Within transition-state theory on HSE06-D3(BJ)//r2SCAN+rVV10, the reaction C5H13O2Si* + H2O → C5H14O3Si + H* at a full inhibitor layer of trimethoxy(propyl)silane (bound by Si(nPr)(OMe)3 + H* → SiC5H13O2* + CH4O; 1.6 per nm²) on amorphous Ta2O5 surface with an OH density of 4.7 nm⁻² (supercell area 1.27 nm², p_gas = 10 Pa) (remark: r2SCAN+rVV10 missed its lab check on layers' densities and losses; one patch of a glass that a learned potential made; other bonds change too; the loss may only thin the layer; the slab has a lower form; with estimated vibrations) is found to have a log10 of the site-normalised net rate (s⁻¹) at 150 °C, parallel reactions not considered of -24.2, a log10 of the site-normalised net rate (s⁻¹) at 250 °C, parallel reactions not considered of -19.4, a log10 of the site-normalised net rate (s⁻¹) at 350 °C, parallel reactions not considered of -16.2 and a log10 of the site-normalised net rate (s⁻¹) at 450 °C, parallel reactions not considered of -13.8.

oxygen vacancy (V_O) close to the interface between amorphous SiO2 and amorphous InGaZnO4 (model 2) (1.2 Å into the amorphous InGaZnO4 from interface 1, total charge +1, reaction: H in the O vacancy → the vacancy + H on a nearby anion) was studied in HISS (remark: one path at one site in one model; not checked against measurements), where its Ea (forward) equals 1.50 eV.

Within DD-RSH-CAM, the point defect C_{Ti} in cubic SrTiO3 is found to have a nearest-neighbour distance dNN of C (neighbour: O), charge +4 of 1.26 angstrom, a distance of the C atom from the lattice site, charge +4 of 1.07 angstrom, a nearest-neighbour distance dNN of C (neighbour: O), charge 0 of 1.27 angstrom and a distance of the C atom from the lattice site, charge 0 of 1.04 angstrom.

Within B2GP-PLYP-D3(BJ)//ωB97X-D3(BJ), the gas-phase dissociative ionization e⁻ + Hf(NH2)3(NMe2) → Hf(NH2)3 + NMe2⁺ + 2 e⁻ (remark: not checked against measurements; a ground state's spin is unsure; the ion is taken intact, though it has a lower isomer) is found to have a thermochemical threshold at 0 K of 12.95 eV.

Within ωB97M(2) with measured sublimation enthalpies, the reaction Ru(EtCp)(dmpd)(g) + 2 CH3OH(g) → Ru(s) + 7 C2H4(g) + 2 CO(g) (dmpd: 2,4-dimethylpentadienyl) (remark: the same calculation in ωB97M-V missed its lab check) is found to have an enthalpy of reaction at 298 K of 4.96 eV.

Within DFT (LDA), perovskite-structured SrTiO3 ((111) film clamped to the lattice of SrMoO3, space group P1, pseudocubic axes a ≤ b ≤ c) (remark: the same calculation in PBEsol on the r2SCAN+rVV10 structure missed its lab check; functionals give different space groups) is found to have a high-frequency dielectric constant along a of 6.18, an electronic dielectric constant ε∞ along b of 6.28 and a c-axis electronic dielectric constant of 6.23.

Within LAK on r2SCAN geometries, a Ga atom (neighbours O at 1.83, 1.89, 1.93, 2.02 and 2.07 Å; nearest metal Ga at 2.90 Å; 5.22 Å from the defect) at an O vacancy (charge +1; the missing O was bonded to 3 Ga; nearest metals Ga at 1.9 Å, Ga at 2.3 Å, Ga at 2.5 Å, Ga at 2.7 Å and Ga at 2.9 Å) in amorphous Ga2O3 (remark: a learned potential made the glass; the structure isn't a minimum in HSE06; this form is never the stable one in HSE06) is found to have a s-like net spin within the atom's PAW radius of 0.002 electrons, an on-site p spin magnetisation within the PAW radius of 0.001 electrons and a d-projected spin population within the atomic PAW sphere of 0.001 electrons.

the gas-phase ion-pair formation e⁻ + PdOBr → PdO⁺ + Br⁻ + e⁻ was studied in PBE0-D3(BJ)//ωB97X-D3(BJ) (remark: not checked against measurements), where its thermochemical threshold at 0 K equals 8.23 eV.

Within DFT (r2SCAN), a Ga atom (bonded to 4 O at 1.83 to 1.90 Å) in amorphous InGaZnO4 (cooled at 270 K/ps) (defect-free, quenched sample 4) (remark: such values missed their lab check; a learned potential made the glass) is found to have a nuclear quadrupole coupling constant C_Q of ⁷¹Ga of 11.9 MHz and an asymmetry parameter η of the electric field gradient tensor of 0.47.

Within rev-vdW-DF2, CH3O adsorbed on IrSi(011) with Si termination (axes b < a < c) (periodic surface cell of 1.57 square nanometres) (remark: the surface itself rearranges; at best metastable in rev-vdW-DF2; may be far too high, as forms that rebuild the surface were set aside) is found to have a work function for an areal density of 10.8 adsorbates per nm² of 3.20 eV and an average Bader charge per adsorbate at a coverage of 10.8 nm⁻² of -0.78 e.

Within DFT-PBEsol, the asymmetric 43.2° grain boundary (5 -8 4)/(-10 -2 1) (Σ35) in fluorite NiSi2 (remark: not checked against measurements) is found to have a GB energy of 1.12 J m⁻².

gaseous ScCp2I was studied in PBE0-D3(BJ), where its electric dipole moment equals 4.36 D, its highest occupied molecular orbital eigenvalue, ε_HOMO equals -6.21 eV, its calculated HOMO/LUMO gap, ΔEH-L equals 4.30 eV, its ZPE equals 445.8 kJ/mol, its standard entropy S° at 298 K equals 465 J/(mol K) and its harmonic vibrational frequency of the most intense IR band equals 817 cm-1.

gaseous Fe(tBu-amd)2 (from the crystal with space group Aea2, 2 formula units per primitive cell) was studied in rev-vdW-DF2, where its dipole moment μ equals 0.06 D, its lowest harmonic frequency equals 8 cm-1 and its average Fe–N bond length equals 2.000 angstrom.

Within B3LYP-D4/C-PCM with no outer waters, Ru(OH)(H2O)5⁺ (aq) (S = 0 state in an octahedral environment) is found to have an O–H distance for the bond involving the most positive hydrogen atom of 0.971 angstrom, a zero-point energy of 361.0 kJ/mol and a CN(Ru) of 6.

Within PBEsol ΔSCF on r2SCAN+rVV10 geometries, a surface Hf atom (bonded to 5 F and 4 O; 2.1 Å below the surface's top heavy atom; one of 3 alike) of fluorinated monoclinic HfO2(-111) surface (18.3 F/nm²) (remark: its lab check passed, but had no case like this; the surface is metastable, as it has a lower form; less sure for a transition metal in a compound) is found to have a binding energy offset of the hafnium 4f7/2 photoemission peak from the substrate's own peak of 1.28 eV.

The point defect Ta_{i} in 4H-SiC in P63mc was studied in DFT (r2SCAN) (remark: the spin is unsure; a lower state may be missing), where its Ta local moment for q = +2 (PAW sphere) equals 0.40 μB and its Ta local moment for q = 0 (PAW sphere) equals 0.34 μB.